Simulation summary

| Formula | Space group | Theory | F_vib including zero-point energy at 50 K [meV per atom] | F_vib including zero-point energy at 100 K [meV per atom] | F_vib including zero-point energy at 200 K [meV per atom] | F_vib including zero-point energy at 298 K [meV per atom] | F_vib including zero-point energy at 600 K [meV per atom] | F_vib including zero-point energy at 1000 K [meV per atom] |
|---|---|---|---|---|---|---|---|---|
| MgH2P2O6·4H2O | P-1 | r2SCAN+rVV10 | 184 | 182 | 176 | 166 | 108 | -11 |
| Cu2Na2Si4O11 | P-1, triclinic | r2SCAN | 86 | 84 | 76 | 62 | -15 | -169 |
| double perovskite WMgBa2O6 | - | r2SCAN | 60 | 58 | 47 | 28 | -67 | -249 |
| G-phase Ni16Mg6Si7 | - | r2SCAN | 44 | 43 | 31 | 10 | -95 | -294 |
| Cu2O3 | Cmmm | r2SCAN | 67 | 66 | 58 | 43 | -40 | -206 |
| BeHgS2 | I-42d, tetragonal | r2SCAN | 48 | 44 | 27 | 2 | -115 | -328 |
| BiInO4 | P2/c | r2SCAN | 61 | 59 | 49 | 30 | -63 | -242 |
| Ca3SiO | Pnma | r2SCAN | 41 | 38 | 24 | 0.0 | -114 | -325 |
| B2 CuPd | - | r2SCAN | 28 | 24 | 4 | -28 | -167 | -412 |
| IrCaSr3O6 | R-3c, rhombohedral | r2SCAN | 53 | 51 | 40 | 20 | -80 | -270 |
| PdNF | P-1 | r2SCAN+rVV10 | 68 | 66 | 52 | 30 | -75 | -270 |
| SnCrAgSe4 | Imma, orthorhombic | r2SCAN | 27 | 22 | -1 | -34 | -180 | -432 |
| Hg3AgSbO6 | R-3c, rhombohedral | r2SCAN | 51 | 46 | 26 | -1 | -125 | -345 |
| BaSiP2 | C2/c, monoclinic | r2SCAN+rVV10 | 43 | 40 | 23 | -3 | -124 | -341 |
| In4SbAs3 | P-43m, cubic | r2SCAN+rVV10 | 24 | 18 | -7 | -43 | -197 | -461 |
| BaPt(AsO4)2 | C2/m | r2SCAN | 73 | 70 | 60 | 42 | -48 | -220 |
| TmO2H2Cl | P21/m, monoclinic | r2SCAN+rVV10 | 139 | 137 | 129 | 114 | 36 | -115 |
| Cr2MnSe6 | C2/m, monoclinic | r2SCAN+rVV10 | 30 | 26 | 6 | -24 | -161 | -402 |
| Fe4TiSi3 | P4/mmm, tetragonal | r2SCAN | 57 | 57 | 50 | 35 | -49 | -217 |
| Mg3LaSb3 | R-3, rhombohedral | r2SCAN+rVV10 | 27 | 22 | 0.0 | -34 | -179 | -432 |
| Gd2CF2 | P-3m1, trigonal | r2SCAN | 44 | 42 | 28 | 5 | -108 | -314 |
| Ni2BiYO6 | R3, rhombohedral | r2SCAN+U | 61 | 59 | 50 | 34 | -55 | -229 |
| MgFe2SnO6 | R3 | r2SCAN+U | 69 | 68 | 62 | 48 | -29 | -188 |
| PbTl4I6 | Pbam, orthorhombic | r2SCAN+rVV10 | 6 | -8 | -54 | -111 | -333 | -687 |
| cubic Mn-I boracite (Mn3B7O13I) | - | r2SCAN+U | 110 | 109 | 103 | 93 | 33 | -96 |
| Cr8GaZn3S16 | R3m, rhombohedral | r2SCAN | 46 | 44 | 33 | 12 | -92 | -288 |
| SnCo2Sc | Fm-3m, cubic | r2SCAN | 35 | 32 | 17 | -9 | -130 | -351 |
| SrS2 | I4/mcm, tetragonal | r2SCAN | 34 | 31 | 13 | -16 | -145 | -376 |
| Cu3O2H2F4 | P21/c, monoclinic | r2SCAN | 103 | 101 | 91 | 74 | -10 | -174 |
| Ti10Ga6N | P-31m | r2SCAN | 40 | 38 | 24 | 0.0 | -114 | -325 |
| RbSb(SO4)F2 | Pna21 | r2SCAN | 69 | 65 | 49 | 25 | -83 | -281 |
| Rh3Te4 | C2/m | r2SCAN | 23 | 18 | -6 | -41 | -194 | -455 |